DFT results

| Crystal | Symmetry | System | Theory | ε⊥ (normal to the (001) plane) [%] |
|---|---|---|---|---|
| MgZnO2 | P4/mmm | (001) plane strained biaxially by -3% | DFT (PBEsol) | 2.869 |